Simulation summary

| formula | symmetry | system | method | remark | top optical phonon [cm-1] |
|---|---|---|---|---|---|
| KZrF$_{5}$ | Immm, orthorhombic | - | DFT-PBEsol | without LO-TO splitting | 593 |
| Ga$_{4}$AlN$_{4}$As | I$\bar{4}$m2, tetragonal | - | DFT-r2SCAN | without LO-TO splitting | 676 |
| ordered LaHg$_{0.75}$Zn$_{0.25}$ | P4/mmm, tetragonal | under 8 GPa pressure | HISS | without LO-TO splitting | 148 |
| Cs$_{2}$PdO$_{2}$ | Cmc2$_{1}$, orthorhombic | - | MACE-MPA-0 (machine-learned potential) | without LO-TO splitting | 405 |
| HfTaWMo | Pmmm, orthorhombic | - | PET-MAD-S 1.6 (machine-learned potential) | without LO-TO splitting | 207 |
| ordered Ta$_{0.2}$Nb$_{0.8}$ | R$\bar{3}$m, rhombohedral | - | DFT-PBEsol | without LO-TO splitting | 194 |
| KTlHfF$_{6}$ | P312, trigonal | - | vdW-DF3-opt2 | without LO-TO splitting | 562 |
| ordered Ba$_{0.5}$Ca$_{0.5}$As | P$\bar{6}$m2, hexagonal | +1% [1$\bar{1}$00] uniaxial strain | DFT-PBEsol | without LO-TO splitting | 222 |